According to SevenNet-0 (machine-learned potential), tetragonal HfSc2Mg (P4/mmm, #123) has an incompressibility of 59 GPa.